Calculated properties

compound; symmetry; theory; remark; energy of mixing ΔE_mix (reference states: LiAgAl2Se4 and LiAgAl2Te4, both in space group I-42m) [meV atom⁻¹]
AgAl2LiSe2Te2; C2; DFT (LDA); doubtful: it includes the strain energy of another functional's geometry; 5.024
LiAgAl2TeSe3; Cm; DFT (LDA); doubtful: it includes the strain energy of another functional's geometry; 7.750